* Ba2Sr2TeSe3 in P4/mmm, 1 + 1 superlattice: DFT-PBE E_f -1.94 eV/atom
* orthorhombic FeSeS in #18, 2 + 2 superlattice: DFT-PBEsol bulk elastic modulus 151 GPa
* orthorhombic Co2Pd2BiSbAs2 in #25, 1 + 1 superlattice: DFT (r2SCAN) average distance d_avg from Bi to the 6 nearest atoms 2.694 Å
* tetragonal Fe2CoRhN in #123, 2 + 2 superlattice: DFT-PBE average DOS within approximately ±0.4 eV of the Fermi level 1.017 states/eV per atom, DOS spin polarization near EF -32.25 %, maximum local spin moment 2.627 μB
* hexagonal CdB in #194: DFT-PBEsol volume per atom 14.8 A^3/atom
* hexagonal LiScSe2 in #187: DFT (LDA) computed band-gap energy 0.58 eV
* orthorhombic Pd2Fe2CoPtNi2 in #47, 1 + 1 superlattice: DFT-PBE net magnetic moment μ 1.28 μB/atom
* SnSSe, sheet, two layers, turned 180°, Se over Se: PBE+D3(BJ) bilayer E_bind per unit area 0.331 J/m²